First-principles data

At the ωB97X-D3(BJ) level, the entrance-channel complex of the gas-phase SnCl2 + SiCl3 → SnCl + SiCl4 abstraction (S = 1/2) shows a d(Sn–Cl) for the bond broken by the reaction of 2.33 Å, a Sn-Cl Mayer bond order (bond broken by the reaction) of 1.00, a Si-Cl internuclear distance for the bond formed in going from reactants to products of 3.88 Å and a MBO of the Si–Cl bond that forms in the reaction of 0.04.

According to ωB97X-D3(BJ), the gas-phase conversion of Sn(CH3)4 to Sn(CH3)3Cl via protonolysis by HCl with release of CH4 has a Sn-Cl bond length in the first product (bond formed by the reaction) of 2.35 Å, a Mayer bond order of the new Sn-Cl bond in the first product of 0.91, a Hirshfeld charge q(Sn) in the first product of 0.54 e, a length of the new hydrogen–carbon bond in the second reaction product of 1.10 Å and a Mayer bond index for the H-C bond formed in the second product of 1.00.

According to ωB97X-D3(BJ), SnHCl + BH3 → SnH2 + BH2Cl (gas-phase ligand exchange) has a r(Sn–Cl) of the reacting bond in the first reactant of 2.36 Å, a Mayer bond order of the reacting Sn-Cl bond in the first reactant of 0.99, a net charge on the Sn atom in reactant 1 by Hirshfeld partitioning of 0.39 e, an internuclear distance of the reacting B–H bond in the second reactant of 1.20 Å, a Mayer bond index for the B-H bond that reacts in the second reactant of 0.98 and a q_Hirshfeld(B) in reactant 2 of 0.18 e.